Calculations on S on Si sites at the coincidence-matched bcc Ta(110)/B20 CoSi(001) interface (one solute atom per 1.15 nm², matched at 6:15 surface cells, rotated by 1°, Ta strained by 2.7% and -3.2%) with r2SCAN meta-GGA (remark: not checked against measurements; an idealized interface, with no sites tried inside the Ta; r2SCAN probably overstates its magnetism; the host has moments that may be an artifact; the interface was relaxed in a higher electronic state) yield an energy of the solute at its most stable segregation site minus that on a substitutional site in bulk CoSi of -1.80 eV.